First-principles data

Calculations on AgBi₂SnS₅ (space group Cmc2₁, no. 36) with r²SCAN+rVV10 yield a 4d-projected electron count per Ag site in the occupied bands of 9.8, an occupied Ag 4d band center relative to the Fermi level of -3.71 eV, a 6s-projected electron count per Bi site in the occupied bands of 1.9, an occupied Bi 6s band center relative to the Fermi level of -10.94 eV, a 6p-projected electron count per Bi site in the occupied bands of 2.2 and a 5s-projected electron count per Sn site in the occupied bands of 1.5.
Calculations on LaNi₄Ga₈ (space group I4/mmm, no. 139) with r²SCAN yield a 5d-projected electron count per La site in the occupied bands of 2.6, an occupied La 5d band center relative to the Fermi level of -3.13 eV, a 4f-projected electron count per La site in the occupied bands of 0.2, an occupied La 4f band center relative to the Fermi level of -2.16 eV, a 3d-projected electron count per Ni site in the occupied bands of 8.9 and an occupied Ni 3d band center relative to the Fermi level of -2.10 eV.
With r²SCAN, we obtain for Ca₂Ni₃Al₉ (space group C2/c, no. 15) a 3d-projected electron count per Ni site in the occupied bands of 8.9, an occupied Ni 3d band center relative to the Fermi level of -2.38 eV, a 3p-projected electron count per Al site in the occupied bands of 2.4 and an occupied Al 3p band center relative to the Fermi level of -3.45 eV.
With r²SCAN, we obtain for Nb₂Mn₅AlB₂ (space group P4/mbm, no. 127) a 4d-projected electron count per Nb site in the occupied bands of 4.2, an occupied Nb 4d band center relative to the Fermi level of -2.83 eV, a 3d-projected electron count per Mn site in the occupied bands of 5.8, an occupied Mn 3d band center relative to the Fermi level of -2.43 eV, a 3p-projected electron count per Al site in the occupied bands of 2.5 and an occupied Al 3p band center relative to the Fermi level of -3.43 eV.
With r²SCAN, we obtain for SrAgIn (space group Imm2) a 4d-projected electron count per Ag site in the occupied bands of 9.8, an occupied Ag 4d band center relative to the Fermi level of -4.79 eV, a 5s-projected electron count per In site in the occupied bands of 1.5, an occupied In 5s band center relative to the Fermi level of -5.37 eV, a 5p-projected electron count per In site in the occupied bands of 2.9 and an occupied In 5p band center relative to the Fermi level of -1.62 eV.
Calculations on CaPdSn₂ (space group P2₁/m, no. 11) with r²SCAN yield a 4d-projected electron count per Pd site in the occupied bands of 9.4, an occupied Pd 4d band center relative to the Fermi level of -3.39 eV, a 5s-projected electron count per Sn site in the occupied bands of 1.5, an occupied Sn 5s band center relative to the Fermi level of -7.54 eV, a 5p-projected electron count per Sn site in the occupied bands of 3.0 and an occupied Sn 5p band center relative to the Fermi level of -2.78 eV.
Calculations on Y4PtS3 (space group Cmmm) with r²SCAN yield a 4d-projected electron count per Y site in the occupied bands of 2.1, a 5d-projected electron count per Pt site in the occupied bands of 9.0, an occupied Pt 5d band center relative to the Fermi level of -3.68 eV, a 3p-projected electron count per S site in the occupied bands of 4.7 and an occupied S 3p band center relative to the Fermi level of -5.07 eV.
With r²SCAN+rVV10, we obtain for C₁₆H₁₂CoN₆S₂ (space group C2/c, no. 15) a 1s-projected electron count per H site in the occupied bands of 0.6, a barycentre of the filled part of the H 1s band referenced to the valence band edge E_v of -6.79 eV, a 3p-projected electron count per S site in the occupied bands of 4.3 and a barycentre of the filled part of the S 3p band referenced to the valence band edge E_v of -2.31 eV.
Calculations on KScSiSe4 (space group P21/m) with r²SCAN+rVV10 yield a 3p-projected electron count per K site in the occupied bands of 6.0, a barycentre of the filled part of the K 3p band referenced to the valence band edge E_v of -13.77 eV, a 3d-projected electron count per Sc site in the occupied bands of 1.6, a 3p-projected electron count per Si site in the occupied bands of 2.3, a 4p-projected electron count per Se site in the occupied bands of 4.7 and a barycentre of the filled part of the Se 4p band referenced to the valence band edge E_v of -2.37 eV.
With r²SCAN, we obtain for Ti2V4C3S3 (space group C2/c) a 3d-projected electron count per Ti site in the occupied bands of 2.9, an occupied Ti 3d band center relative to the Fermi level of -3.60 eV, a 3d-projected electron count per V site in the occupied bands of 3.9, an occupied V 3d band center relative to the Fermi level of -2.98 eV, a 2p-projected electron count per C site in the occupied bands of 3.4 and an occupied C 2p band center relative to the Fermi level of -4.27 eV.
Calculations on Cs2NiAs2 (space group Cmcm) with r²SCAN+rVV10 yield a 5p-projected electron count per Cs site in the occupied bands of 5.9, a barycentre of the filled part of the Cs 5p band referenced to the valence band edge E_v of -10.04 eV, a 3d-projected electron count per Ni site in the occupied bands of 8.9, a barycentre of the filled part of the Ni 3d band referenced to the valence band edge E_v of -1.23 eV, a 4s-projected electron count per As site in the occupied bands of 1.7 and a barycentre of the filled part of the As 4s band referenced to the valence band edge E_v of -10.72 eV.
Calculations on Y₂GeO₄(CO₃) (space group P-1, no. 2) with r²SCAN yield a 2p-projected electron count per C site in the occupied bands of 1.4, a barycentre of the filled part of the C 2p band referenced to the valence band edge E_v of -6.02 eV, a 2p-projected electron count per O site in the occupied bands of 4.9 and a barycentre of the filled part of the O 2p band referenced to the valence band edge E_v of -2.71 eV.
Calculations on BaSrAl₂Si₂ (space group P-3m1, no. 164) with r²SCAN yield a 5p-projected electron count per Ba site in the occupied bands of 6.0, an occupied Ba 5p band center relative to the Fermi level of -13.81 eV, a 3p-projected electron count per Al site in the occupied bands of 2.6, an occupied Al 3p band center relative to the Fermi level of -3.11 eV, a 3p-projected electron count per Si site in the occupied bands of 3.5 and an occupied Si 3p band center relative to the Fermi level of -2.84 eV.
Calculations on half-Heusler TiNiSb with r²SCAN yield a 3d-projected electron count per Ti site in the occupied bands of 3.0, an occupied Ti 3d band center relative to the Fermi level of -2.62 eV, a 3d-projected electron count per Ni site in the occupied bands of 8.9, an occupied Ni 3d band center relative to the Fermi level of -3.19 eV, a 5s-projected electron count per Sb site in the occupied bands of 1.6 and an occupied Sb 5s band center relative to the Fermi level of -11.23 eV.
Calculations on Ni8Si2As (space group C2/m) with r²SCAN yield a 3d-projected electron count per Ni site in the occupied bands of 8.9, an occupied Ni 3d band center relative to the Fermi level of -2.04 eV, a 3p-projected electron count per Si site in the occupied bands of 3.1, an occupied Si 3p band center relative to the Fermi level of -4.85 eV, a 4s-projected electron count per As site in the occupied bands of 1.6 and an occupied As 4s band center relative to the Fermi level of -12.86 eV.
Calculations on Sr₂Cu₄SnAs₃ (space group P-4m2, no. 115) with r²SCAN yield a 3d-projected electron count per Cu site in the occupied bands of 9.8, an occupied Cu 3d band center relative to the Fermi level of -3.04 eV, a 5s-projected electron count per Sn site in the occupied bands of 1.6, an occupied Sn 5s band center relative to the Fermi level of -7.17 eV, a 5p-projected electron count per Sn site in the occupied bands of 3.0 and an occupied Sn 5p band center relative to the Fermi level of -3.17 eV.